{"formula": "ordered Ta₁.₅Nb₀.₅O₅", "sg": "No. 6", "case": "+1.2% biaxial strain in the (001) plane", "xc": "PET-MAD-S 1.6 (machine-learned potential)", "E_strained − E_unstrained [meV/atom]": 0.563, "mean biaxial stress (tension positive) [GPa]": 0.417}